* m-HfO₂ (111) slab in vacuum (P21/c, 6 cation layers), bare, doped with 2 N for O and 1 O vacancy per 49 Å² cell, dopants in the middle layers: r2SCAN+rVV10 (remark: not checked against measurements; the k-mesh can miss a band edge) IP (average of both sides) 7.07 eV, average electron affinity (EA) of the top and bottom surfaces 3.40 eV, theoretical bandgap energy (counting any surface states) 3.67 eV
* vacuum-separated Hf₀.₅Zr₀.₅O₂ (111) slab containing 10 cation planes and constructed from the non-centrosymmetric orthorhombic structure (space group Pca2_1), polar axis c, Hf and Zr in alternate planes, with 1 × (OH⁻ added on the positive face and H⁺ added on the negative face) per 45 Å² cell: one-shot HSE06 on r2SCAN+rVV10 orbitals and geometries (remark: this method missed its lab check; sensitive to the arrangement of H; the k-mesh can miss a band edge) IP (bulk VBM, P⁺ surface) 7.91 eV, ionisation energy from the bulk band edge (polarisation's negative face) 6.97 eV